Simulation summary

## Ru8CoRhNi6 (space group Cm, monoclinic)
r²SCAN results
formation enthalpy: 0.18 eV atom⁻¹

## CoPt3Se6 (space group R-3, rhombohedral)
vdW-DF-C09 results
formation enthalpy: -0.15 eV atom⁻¹

## K3NaO2 (space group P-3m1)
optB86b-vdW results
remark: doubtful: it includes the strain energy of another functional's geometry
formation enthalpy: -1.13 eV atom⁻¹

## NbVO5 (space group P21/m)
DFT-LDA results
remark: doubtful: it includes the strain energy of another functional's geometry
formation enthalpy: -2.71 eV atom⁻¹

## Eu2CoRu3Si4 (space group C222, orthorhombic)
GGA-PBEsol results
formation enthalpy: -0.79 eV atom⁻¹

## Ca2Pd6Si (space group R-3m)
mBEEF results
remark: doubtful: it includes the strain energy of another functional's geometry
formation enthalpy: -0.82 eV atom⁻¹

## BeHg4Se5 (space group I-4, tetragonal)
WC results
formation enthalpy: -0.32 eV atom⁻¹

## NbVSi (space group Pnma)
N12 results
remark: doubtful: it includes the strain energy of another functional's geometry
formation enthalpy: -0.83 eV atom⁻¹

## RhGaSb (space group F-43m)
PET-OMat-S (machine-learned potential) results
formation enthalpy: -0.40 eV atom⁻¹

## CuAg3Ga2Al2Te8 (space group C2, monoclinic)
GGA-PBEsol results
formation enthalpy: -0.24 eV atom⁻¹

## ZnCd5S5Se (space group P2, monoclinic)
GGA-PBEsol results
formation enthalpy: -0.65 eV atom⁻¹

## CsAgBr2 (space group P4/nmm, tetragonal)
HSE results
formation enthalpy: -1.28 eV atom⁻¹

## Nb3Se2 (space group I4/mmm), sheet, 1 layer
MACE-MPA-0 (machine-learned potential) results
remark: doubtful: it includes the strain energy of another functional's geometry
formation enthalpy: -0.62 eV atom⁻¹

## Ru2Co5Cu5 (space group P3m1, trigonal)
r2SCAN+rVV10 results
remark: doubtful: it includes the strain energy of another functional's geometry
formation enthalpy: 0.14 eV atom⁻¹

## WPt6Cu5 (space group Cmmm)
GGA-PBEsol results
formation enthalpy: -0.19 eV atom⁻¹

## Cu3AgSb4S8 (space group Pm)
r²SCAN results
formation enthalpy: -0.31 eV atom⁻¹

## YNbSi (space group I4/mmm, tetragonal)
GGA-PBEsol results
formation enthalpy: -0.66 eV atom⁻¹

## ScV2 (space group I4/mmm, tetragonal)
OFR2 results
remark: doubtful: it includes the strain energy of another functional's geometry
formation enthalpy: 0.12 eV atom⁻¹

## TaW2Mo (space group Immm)
PET-OMat-S (machine-learned potential) results
formation enthalpy: -0.11 eV atom⁻¹

## Lu2Ge2O7 (space group C2/m, monoclinic)
AM05 results
formation enthalpy: -2.49 eV atom⁻¹

## Ag2Cu2Al (space group P3m1, trigonal)
rev-vdW-DF2 results
remark: doubtful: it includes the strain energy of another functional's geometry
formation enthalpy: 0.04 eV atom⁻¹

## Ca3WN3 (space group P63/m)
OFR2 results
remark: doubtful: it includes the strain energy of another functional's geometry
formation enthalpy: -1.00 eV atom⁻¹

## PdIn2 (space group Fddd, orthorhombic)
r²SCAN results
formation enthalpy: -0.45 eV atom⁻¹

## Ca3Pt4Si2 (space group C2/m)
SevenNet-0 (machine-learned potential) results
formation enthalpy: -0.97 eV atom⁻¹

## Pt4S5Te3 (space group Pm, monoclinic)
rVV10 results
formation enthalpy: -0.38 eV atom⁻¹

## ErH3O3 (space group P63/m)
optPBE-vdW results
remark: not the ground state; doubtful: it includes the strain energy of another functional's geometry
formation enthalpy: -1.94 eV atom⁻¹
observed: formation enthalpy = -326.8 kcal/mol (298 K)

## Bi6Sb4SeS (space group C2/m, monoclinic)
GGA-PBEsol results
formation enthalpy: -0.04 eV atom⁻¹

## In8N2As4BiSb (space group Cm, monoclinic)
r²SCAN results
formation enthalpy: -0.03 eV atom⁻¹

## MgHgZn4Te6 (space group P3m1, trigonal)
BEEF-vdW results
formation enthalpy: -0.45 eV atom⁻¹

## ScIn2Ga2N5 (space group Cm)
HSE results
formation enthalpy: -0.49 eV atom⁻¹

## FePb2 (space group I4/mcm, tetragonal)
mBEEF results
remark: doubtful: it includes the strain energy of another functional's geometry
formation enthalpy: 0.20 eV atom⁻¹

## Ni3PtAg2Cu2Al8 (space group Fmm2, orthorhombic)
r²SCAN results
formation enthalpy: -0.31 eV atom⁻¹